First-principles data

Calculations on Ga on the As site next to an As monovacancy (Ga_{As}–V_{As}) in gallium monoarsenide (charge +2, spin 1/2, about Cs symmetry, nucleus: As with 4 Ga at 2.44 to 2.47 Å, 3.99 Å from the atom with the most spin, mean of 2 alike) with HSE06 (remark: probably depends on the cell's size) yield an arsenic-75 quadrupolar coupling constant C_Q of 18.2 MHz, a quadrupole asymmetry parameter of 0.31, a Voronoi spin population of the atom of 0.070 electrons, a site-projected net spin of s character (PAW sphere) of 0.003 electrons, a l = 1 component of the spin population in the atom's PAW sphere of 0.038 electrons and a d-projected spin magnetization within the atom's PAW sphere of 0.001 electrons.
With HSE06, we obtain for an O-vacancy defect near the HfO₂(100) (orthorhombic)/Al₂O₃ (amorphous) interface (z = 1.9 Å into a-Al₂O₃ (z = 0 at interface 2), bonding neighbors: 3 Al) (remark: one site in one model; not converged with the cell's size; a lower structure may be missing; this method missed its lab check; includes rebonding) a total mass-weighted displacement, +2/0 of 17.8 amu^½ Å.
With r2SCAN, we obtain for F-43m ZnTe with [Br_Te] = 1.1×10²¹ cm⁻³ (6.25% of Te sites) (neutral dopants in a periodic supercell, lattice constants fixed at the undoped r2SCAN+rVV10 values, without SOC) (remark: not checked against measurements) an E_c(L) − E_CBM in the undoped host of 0.355 eV and a Δ(E_L − E_c) of the L conduction valley on doping of 0.191 eV.
With PBEsol on HSE06 geometries, we obtain for Ta on the Hf site next to Y on the Zr site (Ta_{Hf}–Y_{Zr}) in ordered Hf₀.₅Zr₀.₅O₂ [Pc] (polar orthorhombic phase, Hf and Zr in alternate (001) planes, charge +1, spin 1/2, about C1 symmetry, nucleus: Hf with 7 O at 2.09 to 2.26 Å, 2.11 Å from the atom with the most spin) (remark: a lower, rearranged state exists) a Voronoi spin population of the atom of -0.008 electrons.
With HSE06, we obtain for Ti on B's site in cubic BAs [F-43m] a d_NN(Ti–B) at q = 0 of 2.21 Å, a Δr(Ti) from the lattice site, q = 0 of 1.89 Å, a d_NN(Ti–B) at q = -1 of 2.17 Å and a Δr(Ti) from the lattice site, q = -1 of 1.98 Å.
With r2SCAN, we obtain for Li on the Ga site next to Si on the Ga site (Li_{Ga}–Si_{Ga}) in β-gallium sesquioxide [C2/m] (charge -1, at a 4-fold site of Ga and a 6-fold site of Ga, C1 symmetry, local vibrational mode: the highest of 4, mainly a stretch of O-Si) a squared amplitude of the normalised mass-weighted eigenvector on one O atom at a distance of 1.61 Å from the defect Si of 0.57 and a KE(defect Si)/KE(mode) of 0.38.
Calculations on B on the Mg site (B_{Mg}) in magnesium monoxide (charge +1, C3v symmetry, atom: the defect's B, with 3 O and 3 Mg as neighbours) with r2SCAN yield a largest wavenumber from the one-atom partial Hessian (rest of the lattice frozen) of 1003 1/cm, a single-atom vibrational frequency along the axis of intermediate stiffness with all other atoms frozen of 1002 1/cm and an Einstein-oscillator wavenumber ν̃_E for one atom vibrating along its axis of smallest force constant in an otherwise rigid lattice of 645 1/cm.
With PBEsol on HSE06 geometries, we obtain for C on Si's site next to interstitial Li in α-quartz SiO2 [P3221] (charge 0, spin 1/2, about C1 symmetry, nucleus: Si with 4 O at 1.61 to 1.64 Å, 2.66 Å from the atom with the most spin) (remark: the isotropic part lacks core polarization) an isotropic hyperfine interaction with the ²⁹Si nucleus of -14.1 MHz and a ²⁹Si anisotropic hyperfine parameter b (with A∥ = a + 2b) of -2.06 MHz.
Calculations on *MoOCl₃ → *MoCl₃ + *O on Mo(110) predosed with aluminum to 14.3 atoms nm⁻² (1.12 nm² of surface per periodic cell) with harmonic transition-state theory on r²SCAN+rVV10//rev-vdW-DF2 (remark: the same calculation in rev-vdW-DF2 missed its lab check on clean surfaces' barriers; may be too fast, as any rise to the separated fragments isn't counted; further bonds break past the saddle) yield a log10 of the reactive uptake coefficient per gas-surface collision at T = 300 °C of 0.0.
With HSE06, we obtain for a Ga atom (bonded to 3 As at 2.40 to 2.42 Å; 2.6 Å from the defect's centre; 1.4 Å into the In0.5Ga0.5As from the interface) at an As dangling bond (backed by two Ga and one In) with added F (charge 0; 0.9 Å into the In0.5Ga0.5As from the interface) in a stack of Al2O3 on In0.5Ga0.5As(110) (remark: one small model of the interface; the alloy is an ordered stand-in) a Ga IAO charge (ground state) of 0.26 e.
With RPBE on rescaled rev-vdW-DF2 geometries, we obtain for outward nitrogen transport at the WSi₂(112) surface (tetragonal phase, Si termination) (subsurface (up to 2.15 Å deep) → surface, most stable site of each, for the weakest-bound N at 4.8 atoms/nm² (4/cell), others still adsorbed) (remark: not checked against measurements; the saddle leads to a state with a displaced host atom) a ZPE-uncorrected overall barrier of 0.10 eV.
Calculations on P42/nmc tetragonal ZrO₂, Ho on 6.25% of cation sites, compensating O vacancies on 1.56% of O sites (unstressed, disorder represented by a single Zr₃₀Ho₂O₆₃ quasirandom cell) with PBEsol (remark: not checked against measurements) yield a ⟨ε_∞⟩ of 5.51.
With binary-encounter-Bethe (BEB) theory on G0W0 levels//ωB97X-D3(BJ), we obtain for gaseous Te(NCO)2 (name: bis(isocyanato)tellurium) (remark: this method missed its lab check) a maximum total electron ionization cross section σ_max of 13.7 Å².
With transition-state theory on r²SCAN+rVV10, we obtain for a single W adatom on Ta(110) with Ag in a quarter of its top layer (remark: not checked against measurements; the added element's arrangement is assumed) an adatom hop rate per path along the easy diffusion direction at 25 °C of 2.7e-11 s⁻¹, an adatom hop rate per path along the easy diffusion direction at 100 °C of 1.2e-06 s⁻¹, an adatom hop rate per path along the easy diffusion direction at 250 °C of 0.22 s⁻¹ and an adatom hop rate per path along the easy diffusion direction at 400 °C of 190 s⁻¹.
Calculations on the reaction Si-O + NH3 → Si-NH2 + H-O of one molecule with one Si-O bond in amorphous-phase ZrSiO₄ (at one 1.68 Å bond picked for a low product, with the attacked Si bonded to 4 O, and the leaving O to 1 Si and 2 Zr at angles of 101° and 129° to the bond, at the transition state) with r²SCAN+rVV10 (remark: a learned potential made the glass; other bonds change too) yield a net Bader charge of the silicon atom under attack of 3.21 e, a QTAIM charge of the leaving O atom of -1.38 e, an AIM charge on the nitrogen atom from the reactant molecule of -1.56 e and a QTAIM charge of the transferred H atom of 0.55 e.
With optB88-vdW on rev-vdW-DF2 geometries, we obtain for an ordered monolayer of the phosphonic acid C4H11O3P (R-PO(OH)2 → RPO3H* + H*, R = butyl, H* on a surface anion) on bare tetragonal SrTiO3(001), TiO2-ended (remark: not checked against measurements; a small difference, which magnifies errors; at one density or more, a proton has passed between the heads, so the equation gives their average form) a reaction energy ΔE_r per molecule inserted into the monolayer (from 3.30 to 4.95 molecules/nm², negative if downhill) of -1.6 eV.